{"compound": "(101) surface of α-cristobalite SiO2 with a single-silanol density of 4.9 nm⁻²", "system": "C atom (in C6H20InN3; bonded to 3 H and N; 1.5 Å above the adsorbate-free surface's top heavy atom; one of 5 alike) of reacted In(NMe2)3 (turned into C6H20InN3 (with H2 from the slab, on O)), at a coverage of 0.61/nm²", "method": "HSE06 ΔSCF on r2SCAN+rVV10 geometries", "remark": "not checked against measurements; other products may be lower", "core-level C 1s binding-energy shift (relative to C bonded to 3 H and N in gaseous In(NMe2)3) [eV]": 1.18}